Simulation summary

crystal; case; functional; remark; result
electron-impact cracking of V(SH)3 gas to V(SH)2⁺ + SH + 2e⁻; -; PBE0-D3(BJ)//ωB97X-D3(BJ); not checked against measurements; thermochemical reaction threshold ΔE(0 K) 10.86 eV
CH3N(CH3)CHO* + O* → CH3N(CH3)CO* + OH* step on the (111) surface of Cu; -; r²SCAN+rVV10//rev-vdW-DF2; the same calculation in rev-vdW-DF2 missed its lab check; E_TS − E_IS, with the reactants adsorbed separately as the initial state 0.77 eV
reactant complex of the gas-phase abstraction TiCpCl3 + SiH3 → TiCpCl2 + SiH3Cl; total electron spin 1/2; ωB97X-D3(BJ); -; "r(Ti–Cl) of the scissile bond 2.21 angstrom; Ti-Cl Mayer bond order (bond broken by the reaction) 1.09; Si-Cl bond distance (bond that forms during the reaction) 3.42 angstrom; MBO of the Si–Cl bond that forms in the reaction 0.03"
single oxygen vacancy with an added NH unit near the amorphous SiO2/amorphous InGaZnO4 heterointerface; 0.8 Å into the a-InGaZnO4 from interface 1; HISS; "one site in one model; shallow levels aren't counted; includes a wider rearrangement of the stack"; "equilibrium trap charge state with E_F at E_v of a-InGaZnO4 2 e; stable charge state at the CBM of amorphous InGaZnO4 0.00 e"